Computed values

CsRbPb2F6 (Pm) by DFT (PBEsol) (remark: doubtful) → cell volume per atom 23.9 Å3/atom
CuAuC8N6 (Cm) by PET-OMAD-S+D3(BJ) (machine-learned potential) (remark: doubtful: it relaxed to a cell whose proportions differ from the given one's by over 8%) → cell volume per atom 13.9 Å3/atom
PdMoNb (P4/nmm, No. 129), +2% biaxial (001) strain at constant perpendicular cell length by DFT (r2SCAN) → ⟨dNN⟩ 2.739 Å, d_min(Pd–first shell) 2.719 Å, longest Pd–X distance (X = first-shell neighbor) 3.305 Å
VTiTaN3 (P-6, No. 174) by DFT (r2SCAN) → basal-plane resistivity due to electron-phonon scattering at 300 K 41.83 micro-ohm cm, e-ph resistivity at 300 K (I ∥ c) 22.91 micro-ohm cm, electron-phonon coupling constant λ 0.323, electron mean free path at 300 K 7.225 nm
ordered CuSn0.5Ge0.5P2 (I-4, No. 82) by DFT (PBEsol) → C33 114.9 GPa, C44 30.98 GPa, ν_VRH 0.395
CsYSTe (R3m) by PET-OMat-S (machine-learned potential) → cell volume per atom 34.4 Å3/atom
AgAuTa (P4/nmm, No. 129) by DFT (LDA) → cell volume per atom 16.6 Å3/atom
Cu2HgSnS2Te2 (Fmm2) by DFT (r2SCAN) → average DOS within approximately ±0.2 eV of the Fermi level 0.085 states/eV per atom
SnPd2Au (P3m1, No. 156) by HSEsol+SOC → average DOS within approximately ±0.2 eV of the Fermi level 0.360 states/eV per atom, average electron speed at the Fermi level 6.162 10⁵ m/s
dihafnium nitride (I41/amd, No. 141), same cell size and shape as Ti2N by SevenNet-0 (machine-learned potential) (remark: without LO-TO splitting) → highest-frequency Γ mode without LO–TO splitting 561 cm⁻¹
ordered Sc0.5In0.5N (R-3m, No. 166), pressurized to 15 GPa by DSH → calculated energy band gap 3.44 eV
ordered InP0.6Sb0.4 (R3m, No. 160) by HISS → calculated smallest direct gap 0.308 eV, mh* (harmonic average over directions) 0.126 m_e
Ga7As6Sb (I-4m2) by PET-MAD-S 1.6+D3(BJ) (machine-learned potential) → frequency of the lowest Γ-point optical mode (negative values denote imaginary frequencies) 45.57 cm⁻¹, mean phonon thermal conductivity κph at a temperature of 300 K 24.15 W/(m·K), κL perpendicular to c at 300 K 27.90 W/(m·K), average lattice thermal conductivity of the isotopically pure crystal at 300 K 24.61 W/(m·K)
BiAuCaBa (F-43m, No. 216) by DFT (r2SCAN) → cell volume per atom 32.0 Å3/atom
bismuth(III) arsenate (I41/a, No. 88) by DFT (LDA) → calculated energy band gap 2.65 eV
BaSr2Ca3Mg6 (C2/m) by SevenNet-0 (machine-learned potential) → enthalpy of formation -0.05 eV/atom
C5N4 (R3c, No. 161), pressurized to 0.5 GPa by HSE06+D3 → calculated smallest direct gap 7.528 eV
Mo5Ti2Ta (I4/mmm, No. 139) by DFT (r2SCAN) (remark: without LO-TO splitting) → highest-frequency Γ mode without LO–TO splitting 294 cm⁻¹
InScLaN3 (P2/m, No. 10), same cell size and shape as YScInN3 by DFT (PBEsol) → calculated energy band gap 0.00 eV
Zr2YN3 (I4/mmm, No. 139) by hybrid DFT (HSE06) → average DOS within approximately ±0.2 eV of the Fermi level 0.198 states/eV per atom
ZnAu2Hf (Fm-3m, No. 225) by SCAN → average DOS within approximately ±0.2 eV of the Fermi level 0.389 states/eV per atom, average electron speed at the Fermi level 7.890 10⁵ m/s
CsCl2 (I4/mmm, No. 139), -1.5% strain applied along the [100] axis by r2SCANh → calculated smallest direct gap 3.282 eV
Al2InNSb2 (Cm, No. 8) by rev-vdW-DF2 (remark: doubtful: it includes the strain energy of another functional's geometry) → enthalpy of formation -0.27 eV/atom
V3C4 (Immm, No. 71) by DFT (r2SCAN) (remark: doubtful: the cell's symmetry or starting geometry may have kept it from a lower structure) → enthalpy of formation 0.33 eV/atom
InAgAt4 (I-4, No. 82), -1.6% equibiaxial strain in (001) by DFT (PBEsol) → calculated energy band gap 0.96 eV
B7NAs6 (R3) by HISS → calculated smallest direct gap 3.634 eV
Cu4RuNb (F-43m, No. 216) by DFT (r2SCAN) (remark: without LO-TO splitting) → highest-frequency Γ mode without LO–TO splitting 393 cm⁻¹
PbTlTeI (R3m, No. 160) by DFT (r2SCAN) → cell volume per atom 39.3 Å3/atom
Al2InN3 (P-3m1, No. 164) by SG4 → cell volume per atom 9.7 Å3/atom
Cu4ZnRh (F-43m, No. 216) by HISS → incompressibility 143 GPa
Cs2KOI (P4/mmm) by DFT (LDA) → enthalpy of formation -1.65 eV/atom
Y2SnC (R-3m) by DFT (LDA) → average DOS within approximately ±0.2 eV of the Fermi level 0.362 states/eV per atom, average electron speed at the Fermi level 5.284 10⁵ m/s